According to PBE0-D3(BJ), gaseous TaCl5(NCMe) (NCMe: acetonitrile) has a permanent electric dipole moment of 7.92 D, an energy of the highest occupied molecular orbital of -8.14 eV, a calculated energy difference between the LUMO and the HOMO of 5.09 eV, an E_ZPE of 141.0 kJ mol⁻¹, a molar entropy under standard conditions of pressure, 298 K of 489 J/(mol K) and a harmonic wavenumber of the strongest infrared band of 357 cm-1. According to r²SCAN+rVV10, the reaction HfCp(NMe2)3 → Hf(C5H5)(NMe2)2* + NMe2* (HfCp(NMe2)3 = (cyclopentadienyl)tris(dimethylamido)hafnium) at a full inhibitor layer of 1,3-dimethylimidazol-2-ylidene (bound by IMe → C5H7N2* + ½ H2; 3.8 per nm²), less one molecule per cell, on bare Ru(0001) (1.57 nm² cell) has a d(Hf–N) of the reacting pair at the TS of 3.10 angstrom and a d(N–Ru) of the reacting pair at the TS of 2.27 angstrom. According to DLPNO-CCSD(T)/CBS//B3LYP-D4 plus ωB97M-V/SMD solvation, the reaction of H2O with SiCl(OH)2(OSiH3) in water to give HCl and Si(OH)3(OSiH3) (undissociated molecules at 1 mol/L in pure water, no explicit solvent) (remark: checked against only a few measurements) has a ΔG at 25 °C of -11.8 kJ mol⁻¹. According to rev-vdW-DF2//r²SCAN+rVV10, the reaction [C4H9S]* + MoO2(acac)2 → acac* + [C4H9S]MoO2(acac) (MoO2(acac)2 = bis(acetylacetonato)dioxomolybdenum) at a full inhibitor layer of butanethiol (bound by BuSH → C4H9S* + ½ H2; 5.9 per nm²), less one molecule per cell, on clean (110) surface of molybdenum (1.54 nm² cell) (remark: not checked against measurements; from a constrained structure, not a true saddle) has a saddle-point energy relative to the isolated reactants of 2.10 eV and a reaction barrier from the adsorbed state of 2.77 eV. At the scalar-relativistic r²SCAN level, the Y–Pt pair (neutral atoms, isolated) (lowest electronic state found, spin-unrestricted) shows a S² expectation value at an internuclear distance of 0.8 Å of 3.75, a S² expectation value at an internuclear distance of 0.9 Å of 0.77, a S² expectation value at an internuclear distance of 1 Å of 0.77, a S² expectation value at an internuclear distance of 1.1 Å of 0.76, a S² expectation value at an internuclear distance of 1.2 Å of 0.76 and a S² expectation value at an internuclear distance of 1.3 Å of 0.76. At the DFT-HSE06 level, a Pd atom occupying a Hf lattice site in monoclinic HfO2 (space group P21/c) (net spin 1 μB at charge -1 and 0 μB at charge -2, in a metastable form at charge -1) (remark: the carrier changes its orbital on the way; from an extrapolated curve; such barriers missed their lab check, and real ones can be far lower) shows an Eb,n (classical, CC diagram, q = -1 before capture) of 0.63 eV. According to DFT-r2SCAN, an O atom (bonded to 3 In and 1 Zn; 2.67 Å from the defect) at an O vacancy holding two H (charge +2; as one H on metal and a hydroxyl; the missing O was bonded to 3 In and 1 Ga; nearest metals Ga at 1.9 Å, In at 2.3 Å, In at 2.4 Å, In at 2.6 Å and In at 3.5 Å) in InGaZnO4 in a low-density amorphous state at 5.53 g/cm³ (remark: such values missed their lab check; a learned potential made the glass; includes a lasting rearrangement of the glass) has a ¹⁷O quadrupolar coupling constant C_Q of 3.52 MHz and a quadrupolar asymmetry parameter ηQ of 0.33. At the RPBE ΔSCF on r²SCAN+rVV10 geometries level, a C atom (bonded to H and 2 C, and to Ir of the surface; one of 2 alike) of intact adsorbed MgCp2 on pristine iridium (111) substrate (coverage 0.98 per nm²) (remark: not checked against measurements; partly dissociated, with a bond stretched by over 18%) shows a core-level C 1s binding-energy shift (relative to C bonded to H, 2 C and Mg in gaseous MgCp2, after adding the adsorbate-free surface's work function) of -0.54 eV. At the DFT-r2SCAN level, a Ga atom (bonded to 4 O; 2.64 Å from the defect) at interstitial H (charge -1; as H on metal; nearest metals Zn at 1.8 Å, In at 1.8 Å, Ga at 2.6 Å, Zn at 2.9 Å and Zn at 3.0 Å) in amorphous In-Ga-Zn-O (In:Ga:Zn = 1:3:2) (remark: not checked against measurements; a learned potential made the glass; usually not the lowest form at this charge; without the cell's charged background, about 0.2 eV higher per unit of positive charge; with the core hole its sign may differ) shows a Ga 1s XPS binding energy shift (initial-state approximation) referenced to the mean of all Ga sites in the defect-free film of -0.50 eV and a defect-induced initial-state shift in the Ga 1s binding energy of the same atom of 0.02 eV. According to binary-encounter-Bethe (BEB) theory on Hartree-Fock orbitals with an ωB97M-V threshold, gaseous ReF3 (name: rhenium trifluoride) (remark: not checked against measurements; Hartree-Fock's electronic state may differ from DFT's) has a total electron ionization cross section at 70 eV of 6.74 Å², a total electron ionization cross section at 100 eV of 7.12 Å², a total electron ionization cross section at 200 eV of 6.43 Å², a total electron ionization cross section at 500 eV of 4.21 Å² and a total electron ionization cross section at 1000 eV of 2.68 Å². According to ωB97X-D3(BJ), gaseous TaClBr⁺ (triplet, cation of: bromochlorotantalum) has a zero-point energy of 0.054 eV. According to LAK on r²SCAN geometries, an O atom (bonded to 1 In, 1 Ga and 1 Zn; 2.35 Å from the defect) at interstitial H (charge -1; as a hydroxyl; nearest metals Zn at 2.5 Å, In at 2.7 Å, In at 2.7 Å, In at 2.9 Å and Ga at 3.1 Å) in amorphous In-Ga-Zn-O (In:Ga:Zn = 4:2:3) (remark: such values missed their lab check; a learned potential made the glass; it may ionize in a larger cell; metals trap two of the electrons, and in HSE06 such forms are almost never as stable as charge +1; the sign means little, as η is near 1) has a ¹⁷O quadrupolar coupling constant C_Q of -3.04 MHz. According to r²SCAN+rVV10, the reaction [C4H4N]* + Hf(NMe2)4 → NMe2* + [C4H4N]Hf(NMe2)3* (Hf(NMe2)4 = tetrakis(dimethylamido)hafnium) at a full inhibitor layer of pyrrole (bound by pyrrole → C4H4N* + ½ H2; 4.0 per nm²), less one molecule per cell, on clean (111) surface of copper (1.48 nm² cell) (remark: not checked against measurements) has a saddle-point energy relative to the isolated reactants of -0.93 eV, a reaction barrier from the adsorbed state of 0.40 eV and a reaction energy to the adsorbed products, relative to the separated reactants of -1.38 eV. At the transition-state theory on rev-vdW-DF2//r²SCAN+rVV10 level, the reaction O-[C3H9Si]* + AlMe2(OiPr) → O-AlMe(OiPr)* + [C3H9Si]Me (AlMe2(OiPr) = isopropoxodimethylaluminium) at a full inhibitor layer of (dimethylamino)trimethylsilane (bound by SiMe3(NMe2) + H* → SiC3H9* + C2H7N; 2.8 per nm²) on a-SiO2 with a surface OH coverage of 4.1 per nm² (1.45 nm² cell, gas at 10 Pa) (remark: not checked against measurements; one patch of a glass that a learned potential made; the slab has a lower form; with estimated vibrations) shows a base-10 logarithm of the unimolecular rate constant from the adsorbed state in s⁻¹ at 250 °C of -6.1. According to r²SCAN+rVV10, Mn/1H-WSe2 free-standing monolayer with a four-Se vacancy cluster made of two adjacent empty columns (one Mn atom) (where it lands) has a Bader charge of Mn of 0.54 e, a local magnetic moment on the Mn atom from Hirshfeld partitioning of 3.78 Bohr magnetons, a spin moment of the whole cell (N↑ − N↓) of 3 Bohr magnetons, a minimum Mn–W distance of 2.56 angstrom and a minimum Mn–Se distance of 2.70 angstrom. According to ωB97X-D3(BJ), the gas-phase oxidative addition Ir(EtCp) + CH4 → IrH(EtCp)(CH3) has a net charge on the Ir atom in reactant 1 by Hirshfeld partitioning of 0.04 e, a length of the reacting C–H bond in the second reactant of 1.10 angstrom, a C–H Mayer bond order in the second reactant (reacting bond) of 1.00 and a Hirshfeld charge on C in the second reactant of -0.17 e. According to scalar-relativistic r²SCAN, the B–Kr pair (neutral atoms, isolated) (lowest electronic state found) has an energy of the HOMO with the atoms 0.4 Å apart of -3.13 eV, an energy of the HOMO with the atoms 0.45 Å apart of -3.11 eV, an energy of the HOMO with the atoms 0.5 Å apart of -3.09 eV, an energy of the HOMO with the atoms 0.6 Å apart of -3.39 eV, an energy of the HOMO with the atoms 0.7 Å apart of -3.25 eV and an energy of the HOMO with the atoms 0.8 Å apart of -3.58 eV. At the DFT-HSE06 level, interstitial H next to interstitial O in beta-Si3N4 (space group P63/m) (net spin 1 μB at charge -2 and 0 μB at charge -3, in a metastable form at charge -2) (remark: one charge is never the lowest (negative U); the pair isn't bound at some charges; such values missed their lab check) shows a spectral width of the emission at T = 0 K (e⁻ capture, initial q = -2) of 0.79 eV and an emission bandwidth at 0 K for hole capture by a center of charge -3 of 0.58 eV. At the RPBE//rev-vdW-DF2 level, α-TiBr3 (remark: not checked against measurements; has imaginary modes; open d shells are described poorly without a U) shows an E_form (from solid Ti and Br₂ gas) of -1.18 eV/atom. At the PBEsol on rescaled r²SCAN geometries level, an unsupported (110) film with a thickness of 1.06 nm, made of intermetallic IrAl (space group Pm-3m) (5 atomic layers, with 7.9 N atoms/nm² adsorbed in an ordered layer on the top face) (remark: this method missed its lab check on elements' work functions) shows an electron work function W, mean of the top and bottom sides of 5.51 eV. At the DFT-HSE06 level, a Be atom occupying a C lattice site in 4H-SiC (on the quasi-cubic site of C, net spin 0 μB at charge +2 and 1 μB at charge +1, in a metastable form at charge +1) (remark: it has rearranged away from the named sites; one charge is never the lowest (negative U)) shows a configuration coordinate displacement ΔQ for the +2/+1 transition of 1.54 amu^½ Å and a max. atomic displacement, +2/+1 of 0.15 angstrom. According to ωB97X-D3(BJ), the gas-phase oxidative addition of NH3 to RhCl3 to form RhH(NH2)Cl3 (remark: a ground state's spin is unsure) has a standard entropy of activation at 298 K (p° = 1 bar) on the triplet surface with respect to infinitely separated reactants of -144.6 J/(mol K) and a ΔE_ZPE (triplet TS minus separated reactants) of -4.6 kJ mol⁻¹. At the optB88-vdW//rev-vdW-DF2 level, Ti(cyclo[CCHCHCHCH]) adsorbed on Si-terminated C54-TiSi2(111) (remark: the same calculation in rev-vdW-DF2 missed its lab check) shows a formation energy with Ti(s), CH4(g) and H2(g) as reference states of 3.93 eV. At the r²SCAN with HSE06 band edges + a hydrogenic model with r²SCAN's band mass level, a B atom occupying a Ge lattice site in zinc-blende Ge0.5Si0.5 (in the growth that favours it most, with chemical potentials relative to the elements of -0.06 eV for B and 0 eV for Ge) (remark: not checked against measurements) shows a formation energy (charge 0, Fermi level at VBM) of 1.04 eV. At the transition-state theory on r²SCAN+rVV10 level, the reaction HfCl4 → HfCl3* + Cl* at a full inhibitor layer of (dimethylamino)trimethylsilane (bound by SiMe3(NMe2) → SiC5H14N* + ½ H2; 2.0 per nm²) on clean (110) surface of tungsten (1.48 nm² cell, gas at 10 Pa) (remark: not checked against measurements; from a constrained structure, not a true saddle; the inhibitors move aside, over an unknown barrier; the product can fall back, so it assumes a further step that takes 1 s; the rate leaves out the wait in a deeper state, so may be far too fast; the top may be a constrained point on the way into the layer; with estimated vibrations) shows a log₁₀ of the net reaction rate per surface site (s⁻¹) at 150 °C, side reactions ignored of -0.1, a log₁₀ of the net reaction rate per surface site (s⁻¹) at 250 °C, side reactions ignored of -0.2 and a log₁₀ of the net reaction rate per surface site (s⁻¹) at 350 °C, side reactions ignored of -0.9. According to ωB97M-V//ωB97X-D3(BJ), the gas-phase reaction Al(CH3CH(CH3)O)(CH3)2 + SiH(NH2)3 → AlH(CH3CH(CH3)O)(CH3) + Si(CH3)(NH2)3 (second reactant: a molecular model of a hydride on nitride; surface modeled: silicon nitride) (remark: another of the model's groups binds in the highest saddle, which may lie too low) has an Eckart tunneling correction factor for the highest transition state at 100 °C of 1, an Eckart tunneling correction factor for the highest transition state at 200 °C of 1, an Eckart tunneling correction factor for the highest transition state at 300 °C of 1 and an Eckart tunneling correction factor for the highest transition state at 400 °C of 1. According to RPBE//rev-vdW-DF2, H loss from adsorbed SiH3N(CH3)2 to give SiH2N(CH3)2* and H* on the Ni/Si termination of NiSi(111) in the presence of preadsorbed Si (2.6 atoms nm⁻²) (1.16 nm² cell) (remark: the saddle is mainly another motion than the bond's breaking; the reactant is unbound in this method, so this means little) has a reaction barrier measured from the adsorbed reactant of 0.53 eV. According to r²SCAN+rVV10, Y-substituted polar orthorhombic Hf0.5Zr0.5O2 with Y on 6.25% of cation sites and 1.56% of the O sites vacant to compensate it ((111) film at +1% biaxial strain, one quasi-random Hf15Zr15Y2O63 cell, single domain, axis 1 the long one and 3 along the polarization as counted from fluorite) has a frozen-ion piezoelectric constant e33 of 0.59 C/m², an internal-strain part of the piezoelectric stress constant e33 of -1.85 C/m² and a C33 (clamped-ion) of 420 GPa. According to RPBE on r²SCAN+rVV10 geometries, single titanium adatom on suspended monolayer ZrS2 (1T polytype) without defects (remark: not checked against measurements; assumes that the spin changes freely) has a penetration barrier through the sheet from the landing site of 2.48 eV. At the PBE0-D3(BJ)//ωB97X-D3(BJ) level, the gas-phase dissociation GeMe3Br → GeMe2Br + CH3 (remark: not checked against measurements) shows a bond cleavage energy at 0 K of 3.28 eV. According to r²SCAN+rVV10, polar orthorhombic ZrO2 with Ti substituting for 6.25% of the cations ((111) film at -3% biaxial strain, one quasi-random Zr30Ti2O64 cell) (remark: not checked against measurements) has a unit-cell parameter a of 5.190 angstrom, a lattice constant b of 4.988 angstrom and a cell parameter c of 5.015 angstrom. According to optB88-vdW//rev-vdW-DF2, HCl(ads) + O(ads) → OH(ads) + Cl(ads) on Al-terminated Al3Ta(110) (remark: not checked against measurements) has a reaction energy with each species adsorbed separately of -1.21 eV.